With r2SCAN+SOC, we obtain for p-type carriers in glauberite (sodium calcium sulfate) (remark: The holes are so heavy that they may hop rather than move in bands, which the calculation assumes) a Seebeck coefficient α for a doping density of 1e+18/cm³ at 900 K of 851 μV/K, a Seebeck coefficient α for a doping density of 1e+19/cm³ at 900 K of 652 μV/K, a Seebeck coefficient α for a doping density of 1e+20/cm³ at 900 K of 454 μV/K and a Seebeck coefficient α for a doping density of 1e+21/cm³ at 900 K of 255 μV/K.